Simulation summary

[GGA-PBEsol] monoclinic Cs2Al2As2S (C2/m): hole eff. mass (directional harmonic avg.) = 0.478 mₑ, isotropic shear modulus μ (Hill approximation) = 18.68 GPa, E_Hill = 45.82 GPa, Poisson's ratio from the Hill-averaged bulk and shear moduli = 0.226, longitudinal sound velocity v_l (polycrystalline) = 3.571 km s⁻¹
[MACE-MPA-0 (machine-learned potential)] tetragonal LaRh2B2C (I4/mmm): V/N = 13 A^3/atom
[r2SCAN+D3(BJ)-ATM] Li4OI2 (I4/mmm), on the lattice of Li4OBr2 (remark: without LO-TO splitting): maximum zone-center phonon frequency (no LO-TO splitting) = 631 cm⁻¹
[HSE] monoclinic Li2Tl2STe2Se (C2): formation energy per atom = -0.6 eV atom⁻¹